Calculated properties

## ordered BaSe0.75Te0.25 (I4/mmm)
r²SCAN+D3(BJ) results
mean atomic volume: 38.0 Å³ per atom

## Zr2Fe2Al (Immm), +1.5% uniaxial strain along [100]
SevenNet-l3i5 (machine-learned potential) results
mean atomic volume: 16.4 Å³ per atom